Calculated properties

PBE0-D3(BJ) predicts that the gas-phase reaction SF3 → SF2 + F has a S-F distance to the leaving ligand in the reactant of 1.659 Å, a total Wiberg-Mayer bond order to the leaving ligand of 0.67, a relaxed force constant of the bond that breaks of 313 N/m, a Bader charge on the leaving ligand in the reactant of -0.64 e and an electronic dissociation energy to unrelaxed fragments of 278 kJ/mol.

PBE0-D3(BJ) predicts that the gas-phase reaction SF5 → SF4 + F has a S-F distance to the leaving ligand in the reactant of 1.605 Å, a total Wiberg-Mayer bond order to the leaving ligand of 0.65, a relaxed force constant of the bond that breaks of 366 N/m, a Bader charge on the leaving ligand in the reactant of -0.65 e and an electronic dissociation energy to unrelaxed fragments of 206 kJ/mol.